Simulation summary

Si2N2O in Cmc21, vacancy of N next to interstitial H
functional: r²SCAN
remark: v_N–H_i(+4) may not be converged; v_N–H_i can rearrange into a lower defect; at or just beyond a band edge in HSE06
charge-state transition level (4+/2+) referenced to the VBM: -1.12 eV

InGaZnO$_{4}$ in P2/m, No. 10, Ga-site Sn neighboring an In-site vacancy, ordered mixed crystal
functional: HSE06
remark: Sn_Ga–v_In(-1) can rearrange into a lower defect; Sn_Ga–v_In(-2) can rearrange into a lower defect; Sn_Ga–v_In can rearrange into a lower defect
charge-state transition level (−/2−) referenced to the VBM: 1.20 eV
charge-state transition level (−/2−) under the CBM: 1.79 eV

Si, substitutional Bi atom neighboring a substitutional N atom
functional: HSE06
binding energy (p-type limit, E$_{F}$ = E$_{v}$, energy cost of separating the pair): 0.37 eV
binding energy (E$_{F}$ = E$_{v}$ + E$_{g}$/2, energy cost of separating the pair): 1.41 eV
binding energy (n-type limit, E$_{F}$ = E$_{c}$, energy cost of separating the pair): 1.72 eV
binding energy (neutral defects, energy cost of separating the pair): 1.94 eV

rhombohedral BaTiO3 in R3m, Ni on Ba's site
functional: DD-RSH-CAM
ZPL of the conduction-band-to-defect transition (initial charge state +1): 4.07 eV
Franck–Condon shift for electron capture at charge +1: 1.19 eV
mean phonon energy E$_{ph}$ for capture of an electron by the +1 charge state: 69 meV
lower bound on the electron–phonon coupling strength (Huang–Rhys S) for electron capture at defect charge +1: 17.3
classical barrier for nonradiative electron capture in the +1 charge state: 1.74 eV
photoluminescence peak energy for radiative recombination of a conduction-band electron with the defect in charge state +1: 2.88 eV

(110)-oriented Pb$_{3}$ZrTi$_{2}$O$_{9}$ surface in Pmm2, No. 25, outermost layer half a layer of O, subsurface PbTiO, 2 O and PbZrO, from the bulk band edges
functional: r²SCAN
E$_{vac}$ − E$_{CBM}$: 3.66 eV

(211)-oriented quadruple perovskite YCu$_{3}$Fe$_{4}$O$_{12}$ surface in Im$\bar{3}$, No. 204, outermost layer O, subsurface CuFe (out of YCuFe$_{2}$O$_{2}$), O, O, O and Cu$_{2}$Fe$_{2}$O$_{2}$, from the bulk band edges
functional: r2SCAN+U
E$_{vac}$ − E$_{CBM}$: 5.67 eV

ScAuSi in P-6m2, (10-11) surface, ending in Si over Sc
functional: r²SCAN
work function φ: 3.88 eV

LiB$_{13}$C$_{2}$ in Imma, No. 74, C-site Al
functional: r2SCAN with HSE06 band edges
charge-state transition level (+/0) referenced to the VBM: 1.23 eV
charge-state transition level (+/0) under the CBM: 2.16 eV
charge-state transition level (0/−) referenced to the VBM: 2.27 eV
charge-state transition level (0/−) under the CBM: 1.12 eV

TiTaN in Pnma, (010) surface, ending in TiTaN over TiTaN
functional: r²SCAN
isotropic surface stress f (tensile positive): 3.4 N/m

(1$\bar{1}$1)-oriented BiAuCl$_{6}$ surface in P$\bar{1}$, No. 2, outermost layer Cl, subsurface half a layer of Au and 3 Cl, from the bulk band edges
functional: r2SCAN+rVV10
IP: 8.12 eV

feldspar-type SrGa$_{2}$Si$_{2}$O$_{8}$, Si-on-Ga antisite, Wyckoff site 8f, x = 0.13, y = 0.07, z = 0.88, optimal growth conditions for forming this defect
functional: r2SCAN with HSE06 band edges
defect formation energy at the valence band maximum (q = +1): -4.03 eV

MgCoBO4 in Pnma, N on O's site, site 4c at 0.42 0.25 0.25, in the growth that favours it most
functional: r2SCAN with HSE06 band edges
defect formation energy with E$_{F}$ halfway between the VBM and CBM: 3.25 eV